Computed values

- initially bare Si(100), with buckled dimers (p(2×2)), then modified (added F: 8.5 per nm²), recoil ejection of SiF2 from the surface, kick along the outward normal to the group SiF2 as a whole, which has 2 Si-Si bonds to the surface and whose Si lies 1.49 Å below the highest atom, 1.18 nm² cell at 0 K: HSE06 on r2SCAN geometries (remark: the same calculation in r2SCAN missed its lab check on differences between elements' cohesive energies) energy to remove a neutral SiF2 fragment to infinity without any relaxation 3.33 eV